Simulation summary

* 2H-WSe2, O-on-Se substitution neighboring a Se vacancy (O_Se–V_Se), 2H polytype, at the measured lattice, charge 0, atom: W with 1 O at 2.05 Å and 4 Se at 2.53 to 2.54 Å, 2.1 Å from the defect: HSE06 ΔSCF on r²SCAN geometries (remark: such values missed their lab check, which had only other elements) ΔBE(W 4f) vs. defect-free bulk 0.26 eV
* tungstenite (WS2) in P6_3/mmc, S vacancy neighboring a S vacancy (V_S–V_S), 2H polytype, at the measured lattice, charge 0, atom: W with 4 S at 2.39 Å and 2 W at 2.83 Å, 2.3 Å from the defect: PBEsol ΔSCF on r²SCAN geometries (remark: such values missed their lab check, which had only other elements) ΔBE(W 4f) vs. defect-free bulk -0.13 eV